Calculated properties

Q: What does PBEsol give for Ir1 O6 Sc3 [R-3] (+1% biaxial strain in the (0001) plane, other dimensions held) (remark: doubtful)?
A: The me* is 2.55 m_e.

Task: estimate the HSE06 result for O11 Sr4 Zr4 [Amm2].
Answer: spectral reflectance at 589 nm 13.40 %, 589 nm refractive index 2.089, imaginary refractive index (589 nm) 0.329, 193 nm refractive index 2.452 and imaginary refractive index (193 nm) 0.872

Q: What does HISS give for Au1 Ba6 Ni1 [P-31c]?
A: The calculated bandgap energy is 0.00 eV.

Task: estimate the LDA result for As2 Fe1 U1 [P4/nmm] (+2% uniaxial strain along [100]).
Answer: average DOS within approximately ±0.2 eV of the Fermi level 1.562 states/eV per atom and maximum local spin moment 0.000 μ_B